DFT results

compound; case; theory; remark; energy of the proposed path's top above the adsorbed reactant [eV]
elementary step MoO(C6H6)* + * → MoO* + C6H6* on Mo(111); -; optB88-vdW//rev-vdW-DF2; "the same calculation in rev-vdW-DF2 missed its lab check; no saddle, as the path falls straight to the products"; 0.61
surface reaction RhCl(CO)2_ads → Rh(CO)2_ads + Cl_ads on Rh(111) with 6.0 × 10¹⁴ cm⁻² of preadsorbed Cl; 1.01 nm² cell; optB88-vdW//rev-vdW-DF2; "the same calculation in rev-vdW-DF2 missed its lab check on clean surfaces' barriers; an adsorbed state may be short-lived; no saddle, and the path may rise further"; 2.15
splitting of adsorbed O2 into 2 adsorbed oxygen atoms on the ruthenium (0001) surface bearing 1.9 acetylacetonate groups per square nanometer; 1.59 nm² cell, acac: acetylacetonate; rev-vdW-DF2; "this method missed its lab check on clean surfaces' barriers; an adsorbed state may be short-lived; no saddle, as the path falls straight to the products"; 0.21
decomposition of SiCl2F* into SiCl2* and F* over the Mo/Si-terminated (110) facet of MoSi2 in its tetragonal phase; -; optB88-vdW//rev-vdW-DF2; "the same calculation in rev-vdW-DF2 missed its lab check; no saddle was found on the path"; 0.67